Simulation summary

compound	space group	system	functional	volume [Å³/atom]
CoCu3Al5	P2/m, No. 10	at 6 GPa	SevenNet-0 (machine-learned potential)	14.7